Computed values

Q: What does harmonic transition-state theory on r2SCAN+rVV10//rev-vdW-DF2 give for SiHI2(ads) → SiHI(ads) + I(ads) on hexagonal MoSi2(10-11) (Si termination) (remark: the same calculation in rev-vdW-DF2 missed its lab check on barriers; the surface itself rearranges)?
A: The log10 of the reverse rate constant in s⁻¹ at 300 °C, per site at unit coverages is 4.9.